Computed values

Formula  Symmetry  Theory  Result
BiMn2SbO6  Pnma, orthorhombic  r²SCAN+U  mass per unit volume 5.93 g/cm^3; energy above the lowest-energy combination of other phases 136 meV per atom
RbLiS (rubidium lithium sulfide)  P4/nmm, tetragonal  r2SCAN meta-GGA  mass per unit volume 2.92 g/cm^3; cohesive energy per atom 3.14 eV/atom